Compound, Symmetry, Theory, Remark, "E_mix (ref. ZrSe5 and HfSe5, both Cmcm) [meV per atom]"
ordered Hf0.5Zr0.5Se5, Amm2, HSEsol, doubtful: it includes the strain energy of another functional's geometry, 0.045